metal-ferroelectric-metal stack of (001)-oriented P4mm PbZr0.5Ti0.5O3 and Cr(001) electrodes at zero bias, 17 cation planes thick, ending in PbO, ordered alloy, bcc Cr strained to fit the film, abrupt single-domain model; r2SCAN+rVV10 (remark: not checked against measurements; sensitive to spin; a band edge is near the Fermi level in r2SCAN+rVV10, so carriers may spill into the film); electric flux density at the center of the film 86.9 μC cm⁻²
ferroelectric o-phase (Pca21) Hf0.5Zr0.5O2 (001) layer between two grounded Mo (110) contacts, 8 cation planes thick, ordered alloy, bcc Mo strained to fit the film, abrupt single-domain model, polarization counted from cubic fluorite, with Mo in place of all the outermost cations and 1 O added for each outermost cation at its top interface, polarized away from the top interface; r2SCAN+rVV10 (remark: not checked against measurements; sensitive to spin; the film became distorted at an interface); electric flux density at the center of the film 38.1 μC cm⁻²
ferroelectric o-phase (Pca21) Hf0.5Zr0.5O2 (001) layer between two grounded Ti-terminated TiN (111) contacts, 8 cation planes thick, ordered alloy, rock-salt TiN strained to fit the film, abrupt single-domain model, polarization counted from cubic fluorite, with La in place of all the outermost cations and 1/2 O removed for each outermost cation at its top interface, polarized toward the top interface; r2SCAN+rVV10 (remark: not checked against measurements; sensitive to spin); electric flux density at the center of the film 54.4 μC cm⁻²